Simulation summary

We ran HSE06 on a pair made of a vacancy on the N sublattice and a Mg-on-B substitution (V_N–Mg_B) in c-BN (charge +1, spin 1/2, about C3v symmetry, nucleus: B with 4 N at 1.55 to 1.57 Å, 2.58 Å from the atom with the most spin, mean of 3 alike) (remark: the sign means little, as η is near 1) and found that its nuclear quadrupole coupling constant of ¹¹B is -0.34 MHz and its electric field gradient asymmetry parameter is 0.95.